Calculated properties

formula & space group & system & method & polarization-dependent absorption edge shift including spin-orbit effects [eV] & optical absorption coefficient at 589 nm including spin-orbit coupling [per μm] & maximum theoretical photovoltaic efficiency of a 500 nm thick absorber layer including spin-orbit coupling [%] & electronic part of the relative permittivity at the IPA level with spin-orbit effects & Abbe number with SOC \\
\hline
Tl(BF$_{4}$)F$_{2}$ & P2$_{1}$ & gap: HSE06, wavelength: 589, thickness: 500 & r2SCAN with spin-orbit coupling, by independent particles and with the shift to HSE06's gap & 0.30 & 0.00 & 0.0 & 2.43 & 33.8 \\